SiH$_2$Cl adsorbed on the Si-terminated Mo$_3$Si(110) surface precovered with 8.9 Si atoms/nm², periodic surface cell of 1.35 square nanometres; rev-vdW-DF2; shortest Si–Mo bond length between adsorbate and surface 2.51 Å; shortest Si(adsorbate)–Si(surface) bond length 2.68 Å; shortest H–Mo bond length between adsorbate and surface 1.83 Å; longest silicon-hydrogen bond length in the adsorbate 1.71 Å; Si–Cl bond distance in the adsorbate 2.12 Å
surface-bound SiH$_2$Br$_2$ on silicon-terminated Mo$_5$Si$_3$(110); rev-vdW-DF2; shortest Si–Mo bond length between adsorbate and surface 2.52 Å; shortest H–Mo bond length between adsorbate and surface 1.79 Å; Br–Si bond distance in the adsorbate 2.26 Å; longest silicon-hydrogen bond length in the adsorbate 1.72 Å